Calculated properties

formula; symmetry; theory; SrTl2As2–SrTl2P2 mixing energy (R-3m endmembers as reference) [meV per atom]
monoclinic Tl6Sr3AsP5; #8; r2SCAN meta-GGA; 1.414